- polar orthorhombic (Pca21) Hf0.5Zr0.5O2 with Mg on 6.25% of the cation sites and compensating vacancies on 3.12% of the O sites, clamped to the polar phase's (001) plane at -2% biaxial strain, in its own lowest orientation, one quasi-random Hf15Zr15Mg2O62 cell: r2SCAN (remark: not checked against measurements) shortest edge length of the pseudo-cubic unit cell 4.955 Å, intermediate pseudocubic lattice parameter 5.132 Å, longest pseudocubic lattice parameter 5.268 Å
- HfO₂ + 6.25 at.% In (cation basis), orthorhombic Pbca, antipolar, with 1.56% of O sites empty to balance the dopant charge, Hf₃₀In₂O₆₃ SQS supercell, one configuration, matched to the polar phase's (111) plane at 0% biaxial strain, own lowest-energy orientation: PBEsol (remark: not checked against measurements) shortest edge length of the pseudo-cubic unit cell 5.014 Å, intermediate pseudocubic lattice parameter 5.046 Å, longest pseudocubic lattice parameter 5.227 Å
- Hf₀.₇₅Zr₀.₂₅O₂ in the tetragonal P42/nmc structure with Gd replacing 6.25% of the cations, charge-balanced by vacancies on 1.56% of the O sites, fully relaxed Hf₂₃Zr₇Gd₂O₆₃ supercell, one special quasi-random structure: r2SCAN+rVV10 (remark: not checked against measurements) shortest edge length of the pseudo-cubic unit cell 5.075 Å, intermediate pseudocubic lattice parameter 5.091 Å, longest pseudocubic lattice parameter 5.165 Å
- HfO₂ + 6.25 at.% Ba + 6.25 at.% Mo (cation basis), orthorhombic Pbca, antipolar, fully relaxed Hf₂₈Ba₂Mo₂O₆₄ supercell, one special quasi-random structure: r2SCAN+rVV10 (remark: not checked against measurements) shortest edge length of the pseudo-cubic unit cell 5.047 Å, intermediate pseudocubic lattice parameter 5.101 Å, longest pseudocubic lattice parameter 5.243 Å
- P21/c monoclinic phase of Hf₀.₇₅Zr₀.₂₅O₂ with Ge dopants occupying 6.25% of cation sites, fully relaxed Hf₂₃Zr₇Ge₂O₆₄ supercell, one special quasi-random structure: LDA (remark: not checked against measurements) shortest edge length of the pseudo-cubic unit cell 5.045 Å, intermediate pseudocubic lattice parameter 5.103 Å, longest pseudocubic lattice parameter 5.248 Å
- HfO₂ in the tetragonal P42/nmc structure with Ho replacing 6.25% of the cations, charge-balanced by vacancies on 1.56% of the O sites, fully relaxed Hf₃₀Ho₂O₆₃ supercell, one special quasi-random structure: HSE06 (remark: not checked against measurements; the tetragonal cell is distorted, and is tetragonal only on average) shortest edge length of the pseudo-cubic unit cell 5.081 Å, intermediate pseudocubic lattice parameter 5.102 Å, longest pseudocubic lattice parameter 5.181 Å
- noncentrosymmetric orthorhombic Pca2₁ polymorph of Hf₀.₅Zr₀.₅O₂, Hf₁₆Zr₁₆O₆₄ SQS supercell, one configuration, matched to the polar phase's (011) plane at 0% biaxial strain, own lowest-energy orientation: r2SCAN+rVV10 (remark: not checked against measurements) shortest edge length of the pseudo-cubic unit cell 5.041 Å, intermediate pseudocubic lattice parameter 5.064 Å, longest pseudocubic lattice parameter 5.250 Å
- (Si, Ti) co-doped monoclinic ZrO₂ (P21/c) with 3.12% Si and 3.12% Ti on the cation sites, fully relaxed Zr₃₀SiTiO₆₄ supercell, one special quasi-random structure: PBEsol (remark: not checked against measurements) shortest edge length of the pseudo-cubic unit cell 5.135 Å, intermediate pseudocubic lattice parameter 5.171 Å, longest pseudocubic lattice parameter 5.314 Å
- (Ca, W) co-doped monoclinic Hf₀.₅Zr₀.₅O₂ (P21/c) with 3.12% Ca and 3.12% W on the cation sites, fully relaxed Hf₁₅Zr₁₅CaWO₆₄ supercell, one special quasi-random structure: PBEsol (remark: not checked against measurements) shortest edge length of the pseudo-cubic unit cell 5.117 Å, intermediate pseudocubic lattice parameter 5.196 Å, longest pseudocubic lattice parameter 5.280 Å
- tetragonal ZrO₂ (P42/nmc) doped with carbon on 1.56% of the anion sites, charge-balanced by oxygen vacancies on 1.56% of the O sites, fully relaxed Zr₃₂CO₆₂ supercell: LDA (remark: not checked against measurements) shortest edge length of the pseudo-cubic unit cell 5.040 Å, intermediate pseudocubic lattice parameter 5.040 Å, longest pseudocubic lattice parameter 5.094 Å
- (Ge, Ce)-codoped t-ZrO₂ (P42/nmc) with dopants on 6.25% and 6.25% of cation sites, respectively, fully relaxed Zr₂₈Ge₂Ce₂O₆₄ supercell, one special quasi-random structure: r2SCAN+rVV10 (remark: not checked against measurements) shortest edge length of the pseudo-cubic unit cell 5.103 Å, intermediate pseudocubic lattice parameter 5.135 Å, longest pseudocubic lattice parameter 5.136 Å
- Hf₀.₅Zr₀.₅O₂ + 12.5 at.% Y (cation basis), orthorhombic Pbca, antipolar, with 3.12% of O sites empty to balance the dopant charge, Hf₁₄Zr₁₄Y₄O₆₂ SQS supercell, one configuration, matched to the polar phase's (001) plane at +2% biaxial strain, own lowest-energy orientation: PBEsol (remark: not checked against measurements) shortest edge length of the pseudo-cubic unit cell 4.992 Å, intermediate pseudocubic lattice parameter 5.174 Å, longest pseudocubic lattice parameter 5.350 Å